crystal, space group, system, method, IP [eV]
zinc blende BeS, -, (1 1 0) face, r2SCAN, 6.74
NaSi, C2/c, (100) surface, r2SCAN+rVV10, 3.28
CuHfS3Tl, Cmcm, (0 1 0) face, r2SCAN, 3.91
InN2Y, Pmma, (1 0 0) face, r2SCAN, 4.36
AlAsO3, R-3, (0001) surface, r2SCAN+rVV10, 6.05
CuO3Ta, C2/m, (1 1 0) face, r2SCAN, 5.03
CaC2, I4/mmm, (110) surface, r2SCAN, 5.17
pyrite-type O2Pb, Pa-3, (3 1 1) face, r2SCAN, 6.74
BeTe2Zn, P-4m2, (1 1 2) face, r2SCAN, 5.45
Ni2(TeO3)Cl2, P21/m, (001) surface, r2SCAN+U+rVV10, 7.64
GaO3Si, C2/c, (1 1 -1) face, r2SCAN, 7.43
CdO4SrZn2, I-42m, (1 1 0) face, r2SCAN, 5.49